At the PBE0-D3(BJ)/SMD//B3LYP-D4 level, the aqueous cleavage of the Ti-N bond of Ti(OOH)(OH)2-NHTi(OH)3 (a cluster model of titanium nitride in peroxide) by HO2⁻ (keeping its O-O bond) (3 further explicit waters, etchant at 1 mol/L, a path on which the metal first binds the new group) (remark: this method missed its lab check; the metal has fewer neighbors than in many solids, so may react far more easily than its film; the metal may hold too few waters; ωB97M-V's barriers on metals are below measured ones; forms with a further bridge, which can be much lower, were left out) shows a free energy of activation ΔG_act (25 °C, max. rise from reactants or any prior minimum) of 44.9 kJ mol⁻¹ and a log10 of the per-bond transition state theory rate in s⁻¹ at 25 °C in 1 M etchant of 4.9.